First-principles data

[DFT (r2SCAN)] Co2Mn [Cmcm]: density of states within about 0.2 eV of the Fermi level = 1.096 states/eV per atom
[hybrid DFT (HSE06)] chalcopyrite CuGaSe2 [I-42d], Na substituting for Cu, 1 in 8 (remark: doubtful: it includes the strain energy of another functional's geometry): substitution energy = -0.8 eV
[N12] In2PSb [Amm2], (110) slab, 3.6 Å thick film: density of states within about 0.2 eV of the Fermi level = 0.347 states/eV per atom
[DFT-PBEsol] monoclinic Ba2BiO6Ta, Lu substitutional on Ba (Lu_Ba), 1/6 substitution: lattice constant a = 10.45 Å, lattice constant b = 6.039 Å, lattice constant c = 5.970 Å, mean distance from the doped site to its 5 nearest neighbours = 2.188 Å, change in volume per atom = -0.096 %
[DFT-PBEsol] Al5As8Ga2In [Cm], Zn substitutional on Al (Zn_Al) (site 1 of 5), 1/10 substitution: substitution energy = 1.1 eV
[DFT (r2SCAN)] In2NTi6 [P-3m1], (10-10) slab, 20.4 Å thick film: density of states within about 0.2 eV of the Fermi level = 1.197 states/eV per atom
[BEEF-vdW] Al3Co4Ga5 [P-43m]: volume = 15 Å³/atom
[DFT (r2SCAN)] Ge4Ti3Zr2 [P21/c], (010) slab, 13.8 Å thick film: density of states within about 0.2 eV of the Fermi level = 0.693 states/eV per atom
[DFT (r2SCAN)] AlCuIrMg [F-43m] (remark: doubtful): density of states within about 0.4 eV of the Fermi level = 0.360 states/eV per atom
[hybrid DFT (HSE06)] Ge3Sc5 [Fmmm], Mn substitutional on Sc (Mn_Sc) (14-fold site), 1/20 substitution (remark: doubtful: the cells may be in different spin or electronic states, so their differences needn't come from the stated change): substitution energy = 0.7 eV
[DFT (LDA)] Cd4Mg2S3Se3 [P2/m], neutral interstitial F atom (F_i), supercell of 24 atoms (remark: doubtful): net spin moment of the cell = 0.412 μB, largest spin moment on one atom = 0.084 μB
[DFT (r2SCAN)] CoRu5W2 [Amm2], Ta substitutional on W (Ta_W) (site 1 of 2), 1/8 substitution: lattice constant a = 4.297 Å, lattice constant b = 5.427 Å, lattice constant c = 9.393 Å, mean distance from the doped site to its 12 nearest neighbours = 2.710 Å, change in volume per atom = 0.421 %